TbPd₂Ge (Pnma)
functional: DFT-r2SCAN
rigidity modulus: 45.1 GPa
tensile modulus: 121 GPa
lateral contraction ratio ν: 0.34
ρ: 10.1 g/cm^3
bulk modulus B: 127 GPa
universal elastic anisotropy index: 0.21

KLiRuF₆ (P312)
functional: DFT-r2SCAN
heat of formation: -2.56 eV atom⁻¹

Ag₃IrI₂Cl₆ (C2/m)
functional: r2SCAN+rVV10
Ir–Cl nearest-neighbor distance: 2.31 Å
Ag–I nearest-neighbor distance: 2.75 Å
Ag–Cl nearest-neighbor distance: 2.76 Å

Mg₄Pt₁₅Sn (P4/mmm)
functional: DFT-r2SCAN
Pt 5d orbital occupancy per atom: 9.1
centroid of the occupied Pt 5d PDOS (EF = 0): -3.32 eV
Sn 5s orbital occupancy per atom: 1.5
centroid of the occupied Sn 5s PDOS (EF = 0): -7.77 eV
Sn 5p orbital occupancy per atom: 2.5
centroid of the occupied Sn 5p PDOS (EF = 0): -5.21 eV

CaCoO₃ (P1̄)
functional: r2SCAN+U
VB1–VB2 splitting in the spin channel of the VBM: 0.04 eV

TlHg₃Se₂ (C2/m)
functional: r2SCAN+rVV10
mean Bader effective charge QB of Tl: 0.57 e
mean Bader effective charge QB of Hg: 0.21 e
mean Bader effective charge QB of Se: -0.60 e

Ca2AlO4 (I4/mmm)
functional: DFT-r2SCAN
remark: metallic, and in good metals electrons carry most of the heat
electronic thermal conductivity at 300 K from the Wiedemann–Franz law (PBEsol): 9.1 W/(m·K)
ratio of bulk modulus to shear modulus: 2.13
speed of longitudinal sound waves: 8.12 km s⁻¹
speed of sound (transverse waves): 4.36 km s⁻¹
mean sound velocity vm: 4.87 km s⁻¹
TD: 643 K
minimum lattice thermal conductivity: 1.8 W/(m·K)

Ca₂Zn₂Al (Immm)
functional: DFT-r2SCAN
ρλ along the worst axis: 20.7 ×10⁻¹⁶ Ω m²

Ba2CaSn2Sb4 (C2/m)
functional: r2SCAN+rVV10
mean Bader effective charge QB of Ba: 1.30 e
mean Bader effective charge QB of Ca: 1.40 e
mean Bader effective charge QB of Sn: 0.10 e
mean Bader effective charge QB of Sb: -1.05 e

Ru₄AuAl₅ (P4/mmm)
functional: DFT-r2SCAN
Ru 4d orbital occupancy per atom: 7.6
centroid of the occupied Ru 4d PDOS (EF = 0): -2.20 eV
Au 5d orbital occupancy per atom: 9.6
centroid of the occupied Au 5d PDOS (EF = 0): -5.94 eV
Al 3p orbital occupancy per atom: 2.0
centroid of the occupied Al 3p PDOS (EF = 0): -4.03 eV

La2NiGe3 (Fmmm)
functional: DFT-r2SCAN
stiffness coefficient c44: 52.3 GPa
stiffness coefficient c55: 58.3 GPa
stiffness coefficient c66: 55.0 GPa

silver metavanadate (P2₁/m)
functional: DFT-r2SCAN
V–O nearest-neighbor distance: 1.66 Å
Ag–O nearest-neighbor distance: 2.31 Å